DFT results

crystal; space group; system; theory; remark; result
ScAl; No. 221; Os atom occupying a Sc lattice site (OsSc), element-rich limits at μ_i = μ_i(pure element) or where a vacancy formation energy reaches zero, other compounds neglected; PBEsol on r²SCAN geometries; not checked against measurements; "solution energy (Sc-rich, Os from bulk Os) 1.25 eV; solution energy (Al-rich, Os from bulk Os) 0.31 eV"
a-SiOₓ with x = 1.75 and one extra Co atom; -; q = +1 e, Fermi level in mid-gap, arithmetic mean over the global-minimum sites of the cells; HSE06 on r²SCAN geometries; "not checked against measurements; the glass is a bond-switching model"; solution energy (against a free Co atom) -0.95 eV
amorphous As2Se3; -; one HF molecule, at one cell's lowest site, centred 2.72 Å from the nearest atom of the undisturbed glass, closest contact H to Se 2.17 Å; r²SCAN on r²SCAN+rVV10 geometries; "not checked against measurements; a learned potential made the glass"; solution energy (from the free gas, negative if bound) -0.36 eV
Nb2N; No. 162; Bi atom occupying a N lattice site (BiN), energetically preferred site among the inequivalent ones; PBEsol on r²SCAN geometries; not checked against measurements; solution energy (against bulk Bi and N2) 10.83 eV
HfN; No. 225; P bound to the N vacancy, P neighboring 6 Hf, incl. N vacancy formation, μ_P from PH3 with H2 as product, μ_N from pure N; RPBE on rescaled r²SCAN geometries; not checked against measurements; "solution energy (without zero-point energy) 3.11 eV; solution energy (with zero-point energy from r2SCAN) 2.97 eV"
interstitial Ir in amorphous Ga2O3; -; q = +1 e, Fermi level in mid-gap, arithmetic mean over the global-minimum sites of the cells; r²SCAN+rVV10 on r²SCAN geometries; "not checked against measurements; a learned potential made the glass"; "solution energy (against bulk Ir) 1.50 eV; solution energy (against a free Ir atom) -6.07 eV"
Mo2C; No. 60; Be atom occupying a Mo lattice site (BeMo), element-rich limits at μ_i = μ_i(pure element) or where a vacancy formation energy reaches zero, other compounds neglected; DFT-r2SCAN; not checked against measurements; "solution energy (Mo-rich, Be from bulk Be) 1.26 eV; solution energy (C-rich, Be from bulk Be) 1.00 eV"
interstitial Be in amorphous Ti47N33O20; -; geometry-optimized from the largest cavities, site average; PBEsol on r²SCAN geometries; "not checked against measurements; a learned potential made the glass; the glass settled further at some sites"; solution energy (against bulk Be) -0.36 eV
interstitial Mn in amorphous HfSiO4; -; q = +3 e, Fermi level in mid-gap, arithmetic mean over the global-minimum sites of the cells; PBEsol on r²SCAN geometries; "not checked against measurements; a learned potential made the glass"; "solution energy (against bulk Mn) 1.54 eV; solution energy (against a free Mn atom) -3.01 eV"
NbN (niobium nitride); No. 187; Au on the N site, rich limits set by the pure elements or spontaneous vacancies, ignoring other compounds; PBEsol on r²SCAN geometries; not checked against measurements; "solution energy (Nb-rich, Au from bulk Au) 8.33 eV; solution energy (N-rich, Au from bulk Au) 10.99 eV"
Mo3Al; No. 223; Mg atom occupying a Mo lattice site (MgMo); optB86b-vdW on r²SCAN geometries; not checked against measurements; solution energy (against bulk Mg and bulk Mo) 1.81 eV
Zr; No. 194; substitutional Ga impurity (GaZr); PBEsol on r²SCAN geometries; not checked against measurements; solution energy (against bulk Ga) -0.98 eV
atomic Ag incorporated interstitially in a-C:H ([H] = 36 at.%); -; q = -1 e, Fermi level in mid-gap, arithmetic mean over the global-minimum sites of the cells; PBEsol on r²SCAN geometries; "not checked against measurements; the glass is a bond-switching model; the glass settled further in some cells"; "solution energy (against bulk Ag) 3.00 eV; solution energy (against a free Ag atom) -0.09 eV"
TiSi2; Fddd; K on Si's site, rich limits set by the pure elements or spontaneous vacancies, ignoring other compounds; DFT-r2SCAN; not checked against measurements; "solution energy (Ti-rich, K from bulk K) 4.69 eV; solution energy (Si-rich, K from bulk K) 5.49 eV"
Ru2Al3; No. 139; Zn atom occupying an Al lattice site (ZnAl), energetically preferred site among the inequivalent ones; optB86b-vdW on r²SCAN geometries; not checked against measurements; solution energy (against bulk Zn and bulk Al) 1.16 eV
interstitial Co in amorphous Sc2O3; -; q = -1 e, Fermi level in mid-gap, arithmetic mean over the global-minimum sites of the cells; HSE06 on r²SCAN geometries; "not checked against measurements; a learned potential made the glass; an electronic state is unsure"; solution energy (against a free Co atom) 1.03 eV
HfC; No. 225; Ca atom occupying a Hf lattice site (CaHf), element-rich limits at μ_i = μ_i(pure element) or where a vacancy formation energy reaches zero, other compounds neglected; optB86b-vdW on r²SCAN geometries; not checked against measurements; "solution energy (Hf-rich, Ca from bulk Ca) 3.61 eV; solution energy (C-rich, Ca from bulk Ca) 2.19 eV"
Re; No. 194; substitutional Pd impurity (PdRe); PBEsol on r²SCAN geometries; not checked against measurements; solution energy (against bulk Pd) 0.01 eV
Ti5Si3; No. 193; Be at an interstitial site (Be_i); DFT-r2SCAN; not checked against measurements; solution energy (against bulk Be) 0.84 eV
TaN; P-6m2; V on Ta's site; PBEsol on r²SCAN geometries; not checked against measurements; solution energy (against bulk V and bulk Ta) 0.24 eV
Ta4N5; No. 87; K at an interstitial site (K_i); RPBE on r²SCAN geometries; not checked against measurements; solution energy (against bulk K) 4.66 eV
one excess Ga atom in amorphous Si-rich silicon nitride (SiN) hydrogenated to 13 at.% H; -; q = 0, ensemble mean over amorphous models, lowest-energy site in each; DD-PBE0 on r²SCAN geometries; "not checked against measurements; the glass is a bond-switching model"; solution energy (against a free Ga atom) -0.73 eV
ZrSi2; Cmcm; K on Si's site, the lowest of the inequivalent sites, rich limits set by the pure elements or spontaneous vacancies, ignoring other compounds; optB86b-vdW on r²SCAN geometries; not checked against measurements; "solution energy (Zr-rich, K from bulk K) 2.99 eV; solution energy (Si-rich, K from bulk K) 3.99 eV"
Ti2AlC; No. 194; Be atom occupying a Ti lattice site (BeTi); DFT-r2SCAN; not checked against measurements; solution energy (against bulk Be and bulk Ti) 2.96 eV